[HSE06 hybrid DFT] Si6CGe5 (space group Pm), neutral Ge vacancy (site 5 of 5), 24-atom cell, from the pure elements (remark: doubtful: it includes the strain energy of another functional's geometry): E_form = 2.73 eV
[r²SCAN+SOC] Ca5TaN4F2 (space group Amm2), neutral N vacancy (4-fold site), 36-atom cell, from the pure elements (remark: doubtful: it includes the strain energy of another functional's geometry): E_form = 3.33 eV
[PET-OMat-S (machine-learned potential)] Mo4SSe4Te3 (space group Cm), neutral antisite Mo on the Se sublattice (site 4 of 4), 24-atom supercell, referenced to the pure elements (remark: doubtful: it includes the strain energy of another functional's geometry): E_form = 4.95 eV
[DFT (PBEsol)] Mo6BaTe8 (space group R-3), neutral C interstitial, 30-atom supercell, referenced to the pure elements: E_form = 2.78 eV
[HSE06 hybrid DFT] Cr3WMo2C6 (space group P3m1), neutral Mo vacancy (site 1 of 2), 48-atom cell, from the pure elements (remark: doubtful: it includes the strain energy of another functional's geometry): E_form = 6.40 eV
[DFT (PBEsol)] Cd2ZnS2Se (space group P3m1), neutral Cd vacancy (next to 1 S and 3 Se), 24-atom cell, from the pure elements (remark: doubtful): E_form = 2.85 eV
[r2SCAN meta-GGA] SrSnS2F (space group P4/nmm), neutral Sr vacancy, 40-atom cell, from the pure elements (remark: doubtful): E_form = 8.58 eV
[r2SCAN meta-GGA] AgNiSc2 (space group P4/mmm), neutral Sc-site vacancy, 32-atom supercell, referenced to the pure elements: E_form = 1.55 eV
[PET-MAD-S 1.6+D3(BJ) (machine-learned potential)] Ga7InAs8 (space group Pm), neutral As-site vacancy (site 8 of 8), 32-atom supercell, referenced to the pure elements: E_form = 3.78 eV
[AM05] Ag4YMg8 (space group C2/m), neutral antisite Mg on the Ag sublattice, 26-atom supercell, referenced to the pure elements (remark: doubtful: it includes the strain energy of another functional's geometry): E_form = 0.46 eV
[DFT-LDA] ZrBaSiO5 (space group C2/c), neutral H interstitial, 32-atom supercell, referenced to the pure elements (remark: doubtful: it includes the strain energy of another functional's geometry): E_form = 2.28 eV
[DFT (PBEsol)] 6H-FeBaO3 (space group P6_3/mmc), neutral O-site vacancy (site 1 of 2), 30-atom supercell, referenced to the pure elements: E_form = 2.23 eV
[DFT (PBEsol)] Pt5Ge (space group C2/m), neutral Pt-site vacancy (next to 2 Ge and 10 Pt), 36-atom host supercell, Pt-rich regime: E_form = 0.83 eV
[r²SCAN+SOC] Pd3PtCa2Si4 (space group P-4m2), neutral antisite Pt on the Pd sublattice (5-fold site), 40-atom supercell, referenced to the pure elements (remark: doubtful: it includes the strain energy of another functional's geometry): E_form = -0.75 eV
[MS1] NbWMo14 (space group P4/mmm), neutral H interstitial, 32-atom cell, from the pure elements (remark: doubtful: it includes the strain energy of another functional's geometry): E_form = 0.57 eV
[DFT-LDA] Au4Ga3Sn3 (space group P3m1), neutral Sn vacancy (site 3 of 3), 40-atom cell, from the pure elements (remark: doubtful: it includes the strain energy of another functional's geometry): E_form = 1.50 eV
[r2SCAN meta-GGA] Sn2Ge4SeTe5 (space group P1), neutral Te-site vacancy (site 5 of 5), 24-atom supercell, referenced to the pure elements (remark: doubtful: it includes the strain energy of another functional's geometry): E_form = 1.01 eV
[r²SCAN+rVV10] Al5Ni3PtTi (space group P1), neutral Ni-site vacancy (next to 8 Al and 4 Ni), 30-atom supercell, referenced to the pure elements (remark: doubtful: it includes the strain energy of another functional's geometry): E_form = 1.32 eV
[DFT (PBEsol)] Hf2PbSrO6 (space group Imm2), neutral O-site vacancy (site 2 of 3), 30-atom supercell, referenced to the pure elements: E_form = 5.88 eV
[HSE06 hybrid DFT] layered perovskite ZnK2F4, neutral Zn-site vacancy, 35-atom supercell, referenced to the pure elements (remark: doubtful: it includes the strain energy of another functional's geometry): E_form = 9.98 eV
[DFT (PBEsol)] Al2ZnTa (space group P4/mmm), neutral Ta-site vacancy, 32-atom supercell, referenced to the pure elements: E_form = -0.17 eV
[DFT (PBEsol)] Zr4FeGa (space group P4/mcc), neutral C interstitial, 24-atom cell, from the pure elements: E_form = -0.37 eV
[MS-B86bl] Al5ZrSc2 (space group I4/mmm), neutral Zr-site vacancy, 32-atom supercell, referenced to the pure elements (remark: doubtful: it includes the strain energy of another functional's geometry): E_form = 2.82 eV
[r2SCAN meta-GGA] BiInTl2Br6 (space group R3), neutral Br self-interstitial, 30-atom supercell, referenced to the pure elements (remark: doubtful: it includes the strain energy of another functional's geometry): E_form = -0.70 eV
[HSE06 hybrid DFT] TiNb2Ta3C6 (space group P1), neutral Ta-site vacancy (site 2 of 3), 24-atom supercell, referenced to the pure elements (remark: doubtful: it includes the strain energy of another functional's geometry): E_form = 5.32 eV
[r²SCAN+D4] Al3Ga5Se4S4 (space group P3m1), neutral antisite Al on the Ga sublattice (site 2 of 5), 48-atom supercell, referenced to the pure elements (remark: doubtful: it includes the strain energy of another functional's geometry): E_form = -0.34 eV
[r2SCAN meta-GGA] In2Al5P4Sb3 (space group Cm), neutral P vacancy (site 2 of 4), 70-atom cell, from the pure elements: E_form = 3.79 eV
[DFT (PBEsol)] IrRbPoO6 (space group P312), neutral Li interstitial, 27-atom supercell, referenced to the pure elements: E_form = -1.88 eV
[HSE06 hybrid DFT] IrRh3Ge4 (space group Pm), neutral Ge-site vacancy (site 3 of 4), 32-atom supercell, referenced to the pure elements (remark: doubtful: it includes the strain energy of another functional's geometry): E_form = 3.58 eV
[AM05] MnLiCsTe2 (space group I-4m2), neutral Li self-interstitial, 45-atom supercell, referenced to the pure elements (remark: not the ground state; doubtful: it includes the strain energy of another functional's geometry): E_form = -0.08 eV
[DFT (PBEsol)] Mg3AgIn (space group Pm-3m), neutral Ag-on-In antisite, 30-atom cell, from the pure elements (remark: doubtful): E_form = -0.31 eV
[r2SCAN meta-GGA] Cd2SeTe (space group Pmm2), neutral Cd-site vacancy (site 5 of 6), 24-atom supercell, referenced to the pure elements (remark: doubtful): E_form = 2.97 eV